DFT results

[r²SCAN+D3(BJ)-ATM+SOC] InPtCuCe2 in Pmc2_1, #26 (remark: doubtful: it includes the strain energy of another functional's geometry): mixing energy relative to Ce2Pt2In and Ce2Cu2In in the P4/mbm structure = -23.45 meV per atom